DFT results

We ran r2SCAN+rVV10 on triclinic C<sub>25</sub>H<sub>30</sub>Ag<sub>2</sub>B<sub>2</sub>F<sub>8</sub>N<sub>10</sub>O<sub>2</sub> in P1 and found that its cell volume per atom is 9 A^3/atom.